Computed values

At the HSE06 on r2SCAN geometries level, an O atom (bonded to 2 Ga and 1 Zn; 3.89 Å from the defect) at an O vacancy (charge +2; the missing O was bonded to 2 Ga and 1 Zn; nearest metals Zn at 2.6 Å, Zn at 3.0 Å, Ga at 3.1 Å, Ga at 3.2 Å and Ga at 3.6 Å) in amorphous Ga-Zn oxide (Ga:Zn = 2:1) (remark: such values missed their lab check; a learned potential made the glass) shows a nuclear quadrupole coupling constant C_Q of ¹⁷O of 5.90 MHz.

According to r2SCAN, a complex of zirconium-site niobium and zirconium-site germanium in m-ZrO2 (charge +1, atom: Ge with 6 O at 1.86 to 2.15 Å, part of the defect) has a ground-state q_Bader(Ge) of 2.48 e.

At the r2SCAN+rVV10 level, Br-covered Si(111) at 7.8 Br atoms/nm², starting from the clean (2×2) reconstruction with adatoms and rest atoms (simulation cell with a 1.53 nm² cross-section parallel to the surface) (remark: a rebuilt layer, which a real surface needn't reach) shows a N_broken (back bonds, per cell) of 10.

According to r2SCAN ΔSCF on r2SCAN+rVV10 geometries, a C atom (bonded to 2 H, C and Al, and to Hf of the surface) of intact adsorbed AlEt3 on F/a-HfO2 at 6.7 F atoms nm⁻² (adsorbate coverage of 0.84 per nm²) (remark: its lab check passed, but had no case like this; one small patch, and a learned potential made the glass; the surface is metastable, as it has a lower form) has a C 1s BE (vs. E_vac of the adsorbate-free surface, one-point calibration to experiment) of 289.19 eV.